Calculated properties

[RPBE at r²SCAN's lattice] 4H-SiC, As atom occupying a Si lattice site neighboring a S atom occupying a C lattice site, 4H, q = +1, point group C3v: mean S–Si distance (defect S to 3 Si neighbours) = 2.148 angstrom